DFT results

crystal; space group; case; method; remark; defect formation energy [eV]
triclinic As2BiSb3Y6; P-1; neutral bismuth on the antimony site (BiSb) (site 1 of 2), 36-atom cell, chemical potentials of the pure elements; OFR2; doubtful: it includes the strain energy of another functional's geometry; 0.6
orthorhombic Mo2S3Se; Pmc21; neutral sulfur-site vacancy (VS) (site 2 of 3), 24-atom cell, chemical potentials of the pure elements; rVV10; -; 3.1
rhombohedral Mo7Nb; R-3m; neutral interstitial boron atom (B_i), Nb-rich limit, 32-atom supercell; r2SCAN meta-GGA; -; 1.6
hexagonal HfLa3Sb5; P63/mcm; neutral antimony on the hafnium site (SbHf), 36-atom cell, chemical potentials of the pure elements; DFT (PBEsol); -; 2.7